Q: What does r2SCAN with HSE06 band edges give for Sc vacancy in Sc2WO6 (space group P42/mnm)?
A: The transition level above valence band (+1/0) is 0.90 eV and the transition level below conduction band (+1/0) is 3.03 eV.

Q: What does DD-RSH-CAM give for V on Ta's site in B-Ta2O5 (space group C2/c)?
A: The transition level above valence band (+4/+3) is 1.18 eV, the transition level below conduction band (+4/+3) is 4.54 eV, the transition level above valence band (+3/+2) is 1.41 eV, the transition level below conduction band (+3/+2) is 4.31 eV, the transition level above valence band (+2/0) is 1.88 eV and the transition level below conduction band (+2/0) is 3.84 eV.

Q: What does r2SCAN with HSE06 band edges give for a Mg dopant on a Sm site in tetragonal O5S2Sm2Ti2 (space group #139) (remark: further charges may be stable; 4f levels left out)?
A: The transition level above valence band (0/-1) is 0.24 eV.

Task: estimate the DD-RSH-CAM result for a Si dopant on an As site in monoclinic As2La (space group #14) (at (0.28, 0.62, 0.45) on a 4e lattice site).
Answer: transition level above valence band (0/-1) 0.11 eV and transition level below conduction band (0/-1) 0.14 eV

Task: estimate the hybrid DFT (HSE06) result for Bi vacancy in Bi2Se2S (space group R3m) (site 3a at 0 0 0.2) (remark: further charges may be stable).
Answer: transition level above valence band (+1/-3) 0.60 eV and transition level below conduction band (+1/-3) 0.50 eV

Q: What does DD-RSH-CAM give for V on Na's site in antifluorite Na2Se (space group Fm-3m)?
A: The transition level above valence band (+2/+1) is 1.14 eV, the transition level below conduction band (+2/+1) is 3.15 eV, the transition level above valence band (+1/0) is 4.26 eV and the transition level below conduction band (+1/0) is 0.04 eV.

Q: What does hybrid DFT (HSE06) give for Pr on Cd's site in CdZn7Se8 (space group F-43m) (remark: further charges may be stable; 4f levels left out)?
A: The transition level above valence band (+1/0) is 2.19 eV.

Task: estimate the hybrid DFT (HSE06) result for a Ni dopant on a Cu site in tetragonal BiCuOSe (space group #129).
Answer: transition level above valence band (+1/0) 0.76 eV and transition level below conduction band (+1/0) 0.37 eV

Task: estimate the r2SCAN with HSE06 band edges result for an O vacancy in triclinic Bi2O21S6 (space group #2) (2i site at (0.23, 0.7, 0.03)) (remark: further charges may be stable).
Answer: transition level above valence band (+2/0) 1.40 eV and transition level below conduction band (+2/0) 4.55 eV

Task: estimate the hybrid DFT (HSE06) result for a F-on-Bi antisite defect in monoclinic BiCa2F (space group #14) (remark: further charges may be stable).
Answer: transition level above valence band (+2/+1) 0.65 eV, transition level below conduction band (+2/+1) 0.91 eV, transition level above valence band (+1/0) 1.21 eV and transition level below conduction band (+1/0) 0.35 eV

Task: estimate the PBE0 result for an Al vacancy in rhombohedral perovskite AlLaO3 (remark: the host may rearrange around v_Al(+1)).
Answer: transition level above valence band (+1/0) 1.09 eV

Task: estimate the r2SCAN with HSE06 band edges result for interstitial Ga in Ga3AlP4 (space group P-43m) (remark: further charges may be stable).
Answer: transition level above valence band (+3/+1) 0.74 eV and transition level below conduction band (+3/+1) 1.56 eV

Task: estimate the hybrid DFT (HSE06) result for C on Si's site in Ru2Si3 (space group Pbcn) (site 8d at 0.13 0.4 0.4) (remark: further charges may be stable).
Answer: transition level above valence band (0/-4) 0.97 eV and transition level below conduction band (0/-4) 0.11 eV

Q: What does r2SCAN with HSE06 band edges give for interstitial N in monoclinic BGa7N8 (space group #8) (remark: further charges may be stable)?
A: The transition level above valence band (+3/+2) is 0.32 eV.

Q: What does r2SCAN with HSE06 band edges give for a La dopant on a Ba site in tetragonal BaO3Ti (space group #99) (remark: further charges may be stable; By its imaginary polar vibration the perfect crystal would distort at 0 K, and these numbers are for the undistorted form)?
A: The transition level above valence band (+1/0) is 3.31 eV.

Q: What does hybrid DFT (HSE06) give for a Se-on-Pb antisite defect in rock-salt PbSe (space group #225)?
A: The transition level above valence band (+2/0) is 0.06 eV, the transition level below conduction band (+2/0) is 0.66 eV, the transition level above valence band (0/-2) is 0.21 eV and the transition level below conduction band (0/-2) is 0.51 eV.